Calculated properties

orthorhombic LiP$_{5}$ in Pna2$_{1}$
functional: r²SCAN
static dielectric constant: 14

BiAl2Se4 in P4/nnc
functional: r2SCAN and r2SCAN+rVV10
static dielectric constant: 14

tetragonal Al$_{2}$WO$_{6}$ in P4$_{2}$/mnm
functional: r²SCAN
static dielectric constant: 19

NaTi2(PO4)3 in R-3c
functional: r²SCAN
static dielectric constant: 14